{"formula": "BiSb3Se2Te4", "sg": "No. 8", "xc": "PBE+D3(BJ)", "lowest ω_opt(Γ) (< 0 if imaginary) [1/cm]": 36.91}
{"formula": "CoNi3Al4 intermetallic", "sg": "No. 229", "xc": "PET-OMat-S (machine-learned potential)", "compression modulus [GPa]": 159}
{"formula": "CuPt-ordered GaAlAs2", "sg": "R3m", "case": "neutral As vacancy (next to 1 Al and 3 Ga), 64-atom cell", "xc": "DFT (r2SCAN)", "remark": "doubtful", "net μ_spin per cell [Bohr magnetons]": 0.500, "maximum atom-resolved spin moment [Bohr magnetons]": 0.037}
{"formula": "WNbCN", "sg": "No. 156", "xc": "r2SCAN+SOC", "remark": "doubtful: it includes the strain energy of another functional's geometry", "enthalpy of formation [eV atom⁻¹]": -0.67}